Computed values

- Al7PSb6 (I-4m2): MACE-MPA-0 (machine-learned potential) enthalpy of formation -0.20 eV/atom
- Ca2MgHg4Ga3 (P-4m2): DFT (LDA) (remark: doubtful: it includes the strain energy of another functional's geometry) enthalpy of formation -0.47 eV/atom
- InPd4NiSn2 (Amm2): DFT (LDA) (remark: doubtful: it includes the strain energy of another functional's geometry) enthalpy of formation -0.39 eV/atom
- La2CrRu3P4 (P-4m2): DFT (r2SCAN) enthalpy of formation -0.98 eV/atom
- ZrNi2SiGe (I4mm): TM (remark: doubtful: it includes the strain energy of another functional's geometry) enthalpy of formation -0.80 eV/atom
- MgGeTe2 (P4/mmm): SCAN+rVV10 enthalpy of formation -0.49 eV/atom
- Cs2BaCd2S4 (C2/m): DFT (r2SCAN) enthalpy of formation -1.40 eV/atom
- FeNiCu2 (P4mm): PET-OMat-S (machine-learned potential) enthalpy of formation 0.03 eV/atom
- Y3PS2 (C2/m), C2/m order: DFT (PBEsol) enthalpy of formation -2.04 eV/atom
- YInPb2O7 (Imma): BLYP (remark: doubtful: it includes the strain energy of another functional's geometry) enthalpy of formation -1.52 eV/atom
- WPd (P4/nmm): hybrid DFT (HSE06) enthalpy of formation 0.13 eV/atom
- TaTi2SiC4 (P3m1): DFT (r2SCAN) enthalpy of formation -0.25 eV/atom